Calculations on the (MeCp)Ir(CHD)/H2 thermal ALD process for Ir on Ir(100) (doses: 10 Pa for 2 s then 100 Pa for 10 s, with 5 s purges, chd: 1,3-cyclohexadiene) with a mean-field microkinetic model on optB88-vdW//rev-vdW-DF2 (worse than guessing on published processes) (remark: this model missed its lab check; the precursor already loosens a ligand as it lands; the model has no sink for the precursor's carbon, so any that stays limits growth; self-limited growth) yield a net Ir growth per cycle (300 °C) of 1.6 atoms/nm² and a net Ir growth per cycle (400 °C) of 4.0 atoms/nm².